{"formula": "α-cristobalite SiO2(101) with 4.9 single silanols per nm²", "case": "reaction O-Zr(C5H5)(NMe2)2* + NH3 → O-Zr(NH2)(NMe2)2* + CpH (co-reactant's ligand exchange; following O-H* + ZrCp(NMe2)3 → O-Zr(C5H5)(NMe2)2* + HNMe2; the grafted Zr is bonded to one O of the surface), 1.63 nm² cell", "xc": "r2SCAN+rVV10", "TS bond length of the new H-C bond [Å]": 1.31, "TS bond length of the new Zr-N bond [Å]": 2.18, "saddle-point distance R(N···H) of the bond broken in the reaction [Å]": 1.45, "Zr-C distance at the transition state (a bond that the reaction breaks, shortest of 5) [Å]": 4.05, "Zr-C distance at the transition state (a bond that the reaction breaks, longest of 5) [Å]": 4.36, "lower bound on the imaginary barrier frequency ω‡ [cm-1]": 843}
{"formula": "amorphous-state AlOF", "case": "ligand transfer F* + Si(CH3)3(NMe2) → NMe2* + SiF(CH3)3, which hands NMe2 to a top Al atom (originally bonded to 4 F and 2 O), 1.39 nm² slab cell", "xc": "rev-vdW-DF2//r2SCAN+rVV10", "remark": "not checked against measurements; one site of one small amorphous model; the starting site has a lower form", "energy of adsorption before the reaction step (negative if bound) [eV]": -0.59, "ΔEr from isolated reactants to desorbed products [eV]": -0.32, "ΔE_rxn (separated reactants → adsorbed products, before desorption) [eV]": -1.34, "product desorption energy [eV]": 1.01}
{"formula": "Ni2Si", "sg": "Pnma", "case": "dissolved Cd, rich limits set by the pure elements or spontaneous vacancies, ignoring other compounds", "xc": "PBEsol on r2SCAN geometries", "remark": "the same calculation in r2SCAN missed its lab check", "equilibrium Ea for Ni-vacancy-assisted diffusion from the ground-state site, Ni-rich [eV]": 4.57, "activation energy for Ni-vacancy-mediated diffusion at equilibrium under Si-rich conditions, referenced to the most stable site [eV]": 1.43}
{"formula": "OsAl", "sg": "Pm-3m", "case": "gallium substituting for aluminum, chemical potentials bounded by the elemental phases or spontaneous vacancy formation, competing compounds not considered", "xc": "RPBE on r2SCAN geometries", "remark": "not checked against measurements", "Ga impurity formation energy in the Os-rich limit, referenced to bulk Ga [eV]": 0.26, "Ga impurity formation energy in the Al-rich limit, referenced to bulk Ga [eV]": 0.98}
{"formula": "Si2Cl6 adsorbed on Si-terminated CoSi2(111) precovered with 2.7 Me-amd per nm²", "case": "1.49 nm² cell, Me-amd: N,N'-dimethylacetamidinate", "xc": "rev-vdW-DF2", "remark": "this method missed its lab check on clean surfaces; the layer has a lower arrangement that the search missed", "adsorption energy, with more negative values meaning stronger binding [eV]": -0.56}
{"formula": "bixbyite In2O3", "sg": "Ia-3", "case": "Br on O's site, net spin 1 μB at charge +2 and 0 μB at charge +1", "xc": "HSE06", "remark": "such barriers missed their lab check, and real ones can be far lower", "Eb,n (classical, CC diagram, q = +2 before capture) [eV]": 0.17}
{"formula": "aqueous cleavage of the Si-Si bond of SiH2(NH2)-SiH3 (a cluster model of silicon-rich nitride) by F⁻", "case": "1 M etchant, 3 more waters treated explicitly, associative channel", "xc": "ωB97M-V/SMD//B3LYP-D4", "remark": "this method missed its lab check; the change with temperature is unreliable", "Gibbs free energy barrier at 80 °C (largest rise from the reactants or any preceding minimum) [kJ mol⁻¹]": 78.1, "log10 of the pseudo-first-order Eyring rate constant per bond in s⁻¹ at 80 °C and 1 mol/L etchant": 1.3}
{"formula": "splitting of chemisorbed CH3O into adsorbed HCHO and a hydrogen adatom on Al-terminated NiAl(100)", "xc": "r2SCAN+rVV10//rev-vdW-DF2", "remark": "the same calculation in rev-vdW-DF2 missed its lab check", "transition-state energy relative to the adsorbed reactant [eV]": 1.43}